Calculated properties

HSE06 ΔSCF on r2SCAN geometries predicts that the nearest metal to an H on metal at an O vacancy holding one H (charge -1; with two electrons trapped on metals) in a-InGaZnO₄ obtained at a quenching rate of 270 K ps⁻¹ (remark: not checked against measurements; a learned potential made the glass; most sites may ionize in a larger cell; some sites aren't minima in HSE06; some sites include a lasting rearrangement of the glass; most sites are probably less stable than at charge +1) has a Ga 2p XPS BE shift variability between sites where the probed atom is Ga (1 SD, n = 14) of 0.24 eV.
LAK ΔSCF on r2SCAN geometries gives a metal with a share of the trapped electrons at an O vacancy holding one H (charge -1; with two electrons trapped on metals) in amorphous In-Ga-Zn-O (In:Ga:Zn = 4:1:1) (remark: not checked against measurements; a learned potential made the glass; most sites may ionize in a larger cell; some sites aren't minima in HSE06; some sites include a lasting rearrangement of the glass; most sites are probably less stable than at charge +1) a Ga 2p XPS BE shift variability between sites where the probed atom is Ga (1 SD, n = 9) of 0.21 eV and an In 3d XPS BE shift variability between sites where the probed atom is In (1 SD, n = 33) of 0.25 eV.
LAK ΔSCF on r2SCAN geometries gives the nearest metal to an H on metal at an O vacancy holding two H (charge +2) in amorphous ternary oxide containing gallium and zinc in a mole ratio of 5 to 1 (remark: not checked against measurements; a learned potential made the glass) a Ga 2p XPS BE shift variability between sites where the probed atom is Ga (1 SD, n = 8) of 0.24 eV.
r2SCAN ΔSCF predicts that the nearest metal to an H on metal at an O vacancy holding one H (charge +1) in amorphous In-Ga-Zn-O (In:Ga:Zn = 5:1:3) (remark: not checked against measurements; a learned potential made the glass) has a Ga 2p XPS BE shift variability between sites where the probed atom is Ga (1 SD, n = 5) of 0.23 eV.
HSE06 ΔSCF on r2SCAN geometries gives the nearest metal to an H on metal at an O vacancy holding one H (charge +1) in amorphous In-Ga-Zn oxide (In:Ga:Zn = 10:1:1) (remark: not checked against measurements; a learned potential made the glass; some sites aren't minima in HSE06) a Ga 2p XPS BE shift variability between sites where the probed atom is Ga (1 SD, n = 6) of 0.29 eV.
r2SCAN ΔSCF predicts that the metal atom (of those within 4 Å) whose 1s level changes most at an O vacancy (charge +2) in amorphous In-Ga oxide (In:Ga = 3:1) (remark: not checked against measurements; a learned potential made the glass; some sites aren't minima in HSE06; some sites include a lasting rearrangement of the glass) has a Ga 2p XPS BE shift variability between sites where the probed atom is Ga (1 SD, n = 8) of 0.35 eV and an In 3d XPS BE shift variability between sites where the probed atom is In (1 SD, n = 27) of 0.25 eV.